Calculated properties

formula & space group & system & theory & result \\
\hline
ZnNiO2 & Pmmm & - & HSE & largest local spin magnetic moment μ$_{spin}$ 1.707 Bohr magnetons \\
tetragonal Cr2 Lu1 O8 Y1 & I$\bar{4}$m2 & ferromagnetic & HSE & largest local spin magnetic moment μ$_{spin}$ 0.999 Bohr magnetons \\
tetragonal Mn1 Sn1 Te4 Tl2 & I$\bar{4}$2m & -2% (001) biaxial strain & GGA-PBEsol & largest local spin magnetic moment μ$_{spin}$ 3.972 Bohr magnetons; E$_{strain}$ 3.710 meV per atom; average in-plane stress (σ$_{xx}$ + σ$_{yy}$)/2 (tensile > 0) -0.909 GPa \\
Pu2O2S & P-3m1 & +0.8% uniaxial strain along [0001] & WC & largest local spin magnetic moment μ$_{spin}$ 4.583 Bohr magnetons \\
rhombohedral Bi1 Ga1 Ni2 O6 & R3 & - & HSE & largest local spin magnetic moment μ$_{spin}$ 1.704 Bohr magnetons \\
monoclinic CrSeBr (chromium selenide bromide) & C2/m & spin-parallel state & HSE & largest local spin magnetic moment μ$_{spin}$ 3.269 Bohr magnetons \\
cubic Al1 Cr4 Cu1 Se8 & F$\bar{4}$3m & [110] axis strained uniaxially by -2% & GGA-PBEsol & largest local spin magnetic moment μ$_{spin}$ 2.750 Bohr magnetons; E$_{strain}$ 2.420 meV per atom; σ (uniaxial, tension positive) -1.853 GPa \\
GdMgAsO & P4/nmm & - & HSE & largest local spin magnetic moment μ$_{spin}$ 6.851 Bohr magnetons \\